First-principles data

DFT-r2SCAN predicts that Ca3Ag2Au2 (Cmmm, #65) has an elastic stiffness C11 of 69.3 GPa, an elastic stiffness C12 of 41.2 GPa, an elastic stiffness C13 of 40.3 GPa, an elastic stiffness C22 of 84.2 GPa, an elastic stiffness C23 of 28.8 GPa and an elastic stiffness C33 of 58.4 GPa. r²SCAN+rVV10 predicts that SnSe (tin selenide) (Cmcm, #63) (remark: elastically unstable) has an elastic stiffness C44 of -4.6 GPa, an elastic stiffness C55 of 11.2 GPa and an elastic stiffness C66 of -4.1 GPa. DFT-r2SCAN gives Y2AgIn3 (Pmm2, #25) an elastic stiffness C11 of 91.6 GPa, an elastic stiffness C12 of 44.5 GPa, an elastic stiffness C13 of 42.4 GPa, an elastic stiffness C22 of 130 GPa, an elastic stiffness C23 of 50.7 GPa and an elastic stiffness C33 of 138 GPa. DFT-r2SCAN predicts that Rb2KInF6 (P21/c, #14) has an elastic stiffness C46 of 2.4 GPa. DFT-r2SCAN predicts that Ag7ZnAl4 (C2/m) has an elastic stiffness C11 of 154 GPa, an elastic stiffness C12 of 101 GPa, an elastic stiffness C13 of 71.9 GPa, an elastic stiffness C22 of 144 GPa, an elastic stiffness C23 of 74.2 GPa and an elastic stiffness C33 of 180 GPa. DFT-r2SCAN gives Pd8AlSi2 (C2/m, #12) an elastic stiffness C44 of 61.7 GPa, an elastic stiffness C55 of 32.0 GPa, an elastic stiffness C66 of 57.1 GPa, an elastic stiffness C15 of -18.3 GPa, an elastic stiffness C25 of 10.1 GPa and an elastic stiffness C35 of -0.5 GPa. DFT-r2SCAN predicts that Sr2PtIrO6 (C2/m) has an elastic stiffness C11 of 178 GPa, an elastic stiffness C12 of 71.6 GPa, an elastic stiffness C13 of 78.0 GPa, an elastic stiffness C22 of 237 GPa, an elastic stiffness C23 of 137 GPa and an elastic stiffness C33 of 253 GPa. DFT-r2SCAN gives Sm2Cu(SO4)2(TeO3)2 (P-1, #2) an elastic stiffness C44 of 33.3 GPa, an elastic stiffness C55 of 46.2 GPa, an elastic stiffness C66 of 28.9 GPa, an elastic stiffness C14 of 9.2 GPa, an elastic stiffness C15 of -0.3 GPa and an elastic stiffness C16 of 11.4 GPa. DFT-r2SCAN gives PtAl4Ge (P4/mmm, #123) an elastic stiffness C11 of 167 GPa, an elastic stiffness C12 of 86.1 GPa, an elastic stiffness C13 of 82.5 GPa, an elastic stiffness C33 of 127 GPa, an elastic stiffness C44 of 81.6 GPa and an elastic stiffness C66 of 32.9 GPa. DFT-r2SCAN predicts that CrMn2B6 (Immm) has an elastic stiffness C11 of 545 GPa, an elastic stiffness C12 of 161 GPa, an elastic stiffness C13 of 177 GPa, an elastic stiffness C22 of 736 GPa, an elastic stiffness C23 of 163 GPa and an elastic stiffness C33 of 696 GPa. r²SCAN+rVV10 gives HfZr2S6 (C2/m, #12) an elastic stiffness C44 of 45.1 GPa, an elastic stiffness C55 of 30.5 GPa, an elastic stiffness C66 of 23.4 GPa, an elastic stiffness C15 of 7.0 GPa, an elastic stiffness C25 of 10.0 GPa and an elastic stiffness C35 of 37.0 GPa. r²SCAN+rVV10 gives La3NSe3 (Pnma) an elastic stiffness C44 of 37.3 GPa, an elastic stiffness C55 of 28.0 GPa and an elastic stiffness C66 of 25.4 GPa. DFT-r2SCAN gives YScCo2Al (Imm2) an elastic stiffness C11 of 149 GPa, an elastic stiffness C12 of 80.4 GPa, an elastic stiffness C13 of 80.3 GPa, an elastic stiffness C22 of 176 GPa, an elastic stiffness C23 of 54.4 GPa and an elastic stiffness C33 of 113 GPa. DFT-r2SCAN gives Y3Pt4Zn4 (Immm, #71) an elastic stiffness C11 of 158 GPa, an elastic stiffness C12 of 117 GPa, an elastic stiffness C13 of 94.8 GPa, an elastic stiffness C22 of 144 GPa, an elastic stiffness C23 of 87.0 GPa and an elastic stiffness C33 of 176 GPa. r²SCAN+U gives Ni3Mo2O8(TeO3) (C2/m) an elastic stiffness C44 of 46.0 GPa, an elastic stiffness C55 of 47.5 GPa, an elastic stiffness C66 of 71.5 GPa, an elastic stiffness C15 of 15.4 GPa, an elastic stiffness C25 of 8.7 GPa and an elastic stiffness C35 of 13.6 GPa. r²SCAN+rVV10 predicts that C3H4BrCdN3S (P21/c, #14) has an elastic stiffness C46 of 1.7 GPa. DFT-r2SCAN predicts that Ba2Ca3Pd2 (C2/m, #12) has an elastic stiffness C11 of 26.3 GPa, an elastic stiffness C12 of 19.3 GPa, an elastic stiffness C13 of 11.2 GPa, an elastic stiffness C22 of 41.7 GPa, an elastic stiffness C23 of 16.4 GPa and an elastic stiffness C33 of 33.1 GPa. DFT-r2SCAN gives Cr2Se3 (chromium(III) selenide) (P-31c, #163) an elastic stiffness C11 of 126 GPa, an elastic stiffness C12 of 34.6 GPa, an elastic stiffness C13 of 37.2 GPa, an elastic stiffness C33 of 94.7 GPa, an elastic stiffness C44 of 44.2 GPa and an elastic stiffness C15 of 2.4 GPa. DFT-r2SCAN predicts that Ti3Ni2Pd2Sb4 (Pm, #6) has an elastic stiffness C46 of -4.0 GPa. r²SCAN+U gives SrLaMnNbO6 (Pc, #7) an elastic stiffness C11 of 242 GPa, an elastic stiffness C12 of 106 GPa, an elastic stiffness C13 of 113 GPa, an elastic stiffness C22 of 210 GPa, an elastic stiffness C23 of 106 GPa and an elastic stiffness C33 of 225 GPa. DFT-r2SCAN gives Ti4Ru3Ir (Pmmm, #47) an elastic stiffness C44 of 155 GPa, an elastic stiffness C55 of 98.9 GPa and an elastic stiffness C66 of 99.1 GPa. DFT-r2SCAN predicts that CaLaRh2In4 (Amm2, #38) has an elastic stiffness C44 of 18.8 GPa, an elastic stiffness C55 of 40.2 GPa and an elastic stiffness C66 of 60.8 GPa. r²SCAN+rVV10 gives Cs2CuVS4 (Fddd, #70) an elastic stiffness C11 of 81.1 GPa, an elastic stiffness C12 of 19.4 GPa, an elastic stiffness C13 of 8.9 GPa, an elastic stiffness C22 of 30.9 GPa, an elastic stiffness C23 of 14.7 GPa and an elastic stiffness C33 of 29.7 GPa. DFT-r2SCAN predicts that La2Ru3PtGe4 (P-4m2) has an elastic stiffness C11 of 229 GPa, an elastic stiffness C12 of 96.8 GPa, an elastic stiffness C13 of 80.8 GPa, an elastic stiffness C33 of 174 GPa, an elastic stiffness C44 of 73.7 GPa and an elastic stiffness C66 of 95.7 GPa.